According to r2SCAN+rVV10, a surface N atom (bonded to 2 Si, and to C of the adsorbate; level with the adsorbate-free surface's top heavy atom; one of 2 alike) beside intact adsorbed CO on pristine (10-10) facet of β-phase Si3N4 (coverage = 0.76/nm2) (remark: a bond of the surface opens) has a d_min(N–Si) of 1.71 Å, a distance from N to its farthest bonded Si neighbor of 1.76 Å and a substrate–adsorbate bond distance d(N–C) of 1.44 Å.